First-principles data

Task: estimate the HSE06 on r²SCAN geometries result for an O atom (bonded to 2 In and 2 Ga at 1.93 to 2.47 Å) in amorphous mixed oxide of indium, gallium and zinc in the atomic proportions 3:2:1 (defect-free quenched configuration #7) (remark: such values missed their lab check; a learned potential made the glass).
Answer: C_Q (e²qQ/h) of ¹⁷O -2.61 MHz

Q: What does HSE06 on r²SCAN geometries give for an O atom (bonded to 3 Ga at 1.88 to 1.89 Å) in amorphous gallium zinc oxide with an atomic Ga:Zn ratio of 5:1 (defect-free quenched configuration #5) (remark: such values missed their lab check; a learned potential made the glass)?
A: The C_Q (e²qQ/h) of ¹⁷O is 6.27 MHz.

Task: estimate the HSE06 on r²SCAN geometries result for an O atom (bonded to 1 In and 2 Ga; 2.72 Å from the defect) at interstitial H (charge -1; as H on metal; nearest metals Ga at 1.5 Å, In at 2.5 Å, Ga at 2.6 Å, Ga at 3.1 Å and In at 3.4 Å) in amorphous In-Ga oxide (In:Ga = 2:1) (remark: such values missed their lab check; a learned potential made the glass; usually not the lowest form at this charge; includes a lasting rearrangement of the glass; the sign means little, as η is near 1).
Answer: C_Q (e²qQ/h) of ¹⁷O -4.35 MHz

Q: What does HSE06 on r²SCAN geometries give for an O atom (bonded to 1 In and 2 Ga; 3.96 Å from the defect) at an O vacancy with one H 4.1 Å away (charge +1; as H on metal; the missing O was bonded to 3 Ga; the metals nearest to the vacant site are Ga at 2.2 Å, Ga at 2.6 Å, Ga at 2.9 Å, Ga at 3.1 Å and Ga at 3.1 Å) in amorphous indium gallium oxide with an atomic In:Ga ratio of 1:5 (remark: such values missed their lab check; a learned potential made the glass)?
A: The C_Q (e²qQ/h) of ¹⁷O is 5.78 MHz.

Q: What does HSE06 on r²SCAN geometries give for an O atom (bonded to 2 Ga and 2 Zn; 3.28 Å from the defect) at interstitial H (charge +1; as a hydroxyl; nearest metals Ga at 2.4 Å, Zn at 2.5 Å, Ga at 2.5 Å, Ga at 2.6 Å and Zn at 3.3 Å) in amorphous gallium zinc oxide with an atomic Ga:Zn ratio of 2:1 (remark: such values missed their lab check; a learned potential made the glass)?
A: The C_Q (e²qQ/h) of ¹⁷O is -4.12 MHz.

Q: What does LAK on r²SCAN geometries give for an O atom (bonded to 3 In and 1 Zn; to 2 In and 1 Zn without the defect; 3.04 Å from the defect) at interstitial H (charge -1; as a hydroxyl; nearest metals Ga at 2.3 Å, In at 2.8 Å, In at 2.8 Å, In at 2.9 Å and Ga at 2.9 Å) in amorphous mixed oxide of indium, gallium and zinc in the atomic proportions 2:3:1 (remark: such values missed their lab check; a learned potential made the glass; metals trap two of the electrons, and in HSE06 such forms are almost never as stable as charge +1; includes a lasting rearrangement of the glass)?
A: The C_Q (e²qQ/h) of ¹⁷O is 1.93 MHz.

Q: What does LAK on r²SCAN geometries give for an O atom (bonded to 1 In and 2 Ga; 3.24 Å from the defect) at interstitial H (charge -1; as H on metal; nearest metals Ga at 1.8 Å, In at 2.0 Å, In at 2.7 Å, Ga at 3.2 Å and In at 3.4 Å) in amorphous indium gallium oxide with an atomic In:Ga ratio of 1:2 (remark: such values missed their lab check; a learned potential made the glass; usually not the lowest form at this charge)?
A: The C_Q (e²qQ/h) of ¹⁷O is -4.98 MHz.

Task: estimate the HSE06 on r²SCAN geometries result for an O atom (bonded to 4 In at 2.07 to 2.25 Å) in amorphous In-Zn oxide (In:Zn = 2:1) (defect-free, quenched sample 6) (remark: such values missed their lab check; a learned potential made the glass).
Answer: C_Q (e²qQ/h) of ¹⁷O 2.30 MHz

Q: What does LAK on r²SCAN geometries give for an O atom (bonded to 1 In and 2 Ga; 3.66 Å from the defect) at an O vacancy holding two H (charge +2; as one H on metal and a hydroxyl; the missing O was bonded to 3 In and 1 Ga; nearest metals In at 2.1 Å, Ga at 2.2 Å, In at 2.2 Å, In at 2.5 Å and In at 3.4 Å) in amorphous indium gallium oxide with an atomic In:Ga ratio of 3:1 (remark: such values missed their lab check; a learned potential made the glass)?
A: The C_Q (e²qQ/h) of ¹⁷O is 4.64 MHz.

Q: What does HSE06 on r²SCAN geometries give for an O atom (neighbours Zn at 1.96 Å (which has 4 O), Zn at 1.96 Å (4 O), Zn at 1.98 Å (4 O), In at 2.14 Å (6 O); 2.92 Å from the defect) at an O vacancy holding one H (charge -1; as H on metal; the missing O was bonded to 2 In and 2 Zn; nearest metals Zn at 1.7 Å, Zn at 1.9 Å, In at 2.4 Å, Zn at 2.5 Å and Ga at 3.2 Å) in amorphous mixed oxide of indium, gallium and zinc in the atomic proportions 3:1:1 (remark: such values missed their lab check; a learned potential made the glass; it may ionize in a larger cell; metals trap two of the electrons, and in HSE06 such forms are almost never as stable as charge +1; includes a lasting rearrangement of the glass)?
A: The C_Q (e²qQ/h) of ¹⁷O is 3.04 MHz and the EFG asymmetry parameter η is 0.12.

Task: estimate the LAK on r²SCAN geometries result for an O atom (bonded to 1 In and 2 Ga; 3.48 Å from the defect) at interstitial H (charge +1; as a hydroxyl; nearest metals Ga at 2.4 Å, In at 2.7 Å, Ga at 3.0 Å, Zn at 3.1 Å and Ga at 3.4 Å) in amorphous mixed oxide of indium, gallium and zinc in the atomic proportions 1:4:1 (remark: such values missed their lab check; a learned potential made the glass).
Answer: C_Q (e²qQ/h) of ¹⁷O 6.58 MHz

Task: estimate the DFT-r2SCAN result for an O atom (bonded to 2 Ga and 1 Zn; 3.24 Å from the defect) at interstitial H (charge +1; as a hydroxyl; nearest metals Ga at 2.4 Å, Zn at 2.6 Å, Zn at 2.6 Å, Ga at 2.6 Å and Zn at 2.7 Å) in amorphous Ga-Zn oxide (Ga:Zn = 1:1) (remark: such values missed their lab check; a learned potential made the glass).
Answer: C_Q (e²qQ/h) of ¹⁷O 5.38 MHz and EFG asymmetry parameter η 0.38

Task: estimate the HSE06 on r²SCAN geometries result for an O atom (bonded to 2 In, 1 Ga and 1 Zn; 3.77 Å from the defect) at interstitial H (charge +1; as a hydroxyl; nearest metals Zn at 2.2 Å, Zn at 2.4 Å, Zn at 2.4 Å, Zn at 2.5 Å and Zn at 3.2 Å) in amorphous In-Ga-Zn oxide (In:Ga:Zn = 2:1:3) (remark: such values missed their lab check; a learned potential made the glass; includes a lasting rearrangement of the glass).
Answer: C_Q (e²qQ/h) of ¹⁷O -3.70 MHz

Task: estimate the HSE06 on r²SCAN geometries result for an O atom (bonded to 1 In and 3 Zn; 3.95 Å from the defect) at an O vacancy with one H 2.9 Å away (charge -1; as H on metal; the missing O was bonded to 1 In and 3 Zn; the metals nearest to the vacant site are Zn at 1.5 Å, Zn at 1.6 Å, Zn at 1.9 Å, In at 2.7 Å and In at 2.9 Å) in amorphous indium zinc oxide with an atomic In:Zn ratio of 1:2 (remark: such values missed their lab check; a learned potential made the glass; metals trap two of the electrons, and in HSE06 such forms are almost never as stable as charge +1).
Answer: C_Q (e²qQ/h) of ¹⁷O 1.70 MHz

Task: estimate the DFT-r2SCAN result for an O atom (bonded to 4 In; 3.37 Å from the defect) at an O vacancy with one H 2.8 Å away (charge -1; as H on metal; the missing O was bonded to 3 In; the metals nearest to the vacant site are In at 1.5 Å, In at 1.9 Å, In at 2.3 Å, In at 2.8 Å and In at 3.4 Å) in amorphous In-Zn oxide (In:Zn = 5:1) (remark: such values missed their lab check; a learned potential made the glass; metals trap two of the electrons, and in HSE06 such forms are almost never as stable as charge +1).
Answer: C_Q (e²qQ/h) of ¹⁷O 0.95 MHz and EFG asymmetry parameter η 0.88

Q: What does HSE06 on r²SCAN geometries give for an O atom (bonded to 2 In and 1 Ga at 1.87 to 2.19 Å) in amorphous In-Ga oxide (In:Ga = 1:1) (defect-free, quenched sample 7) (remark: such values missed their lab check; a learned potential made the glass)?
A: The C_Q (e²qQ/h) of ¹⁷O is 5.02 MHz.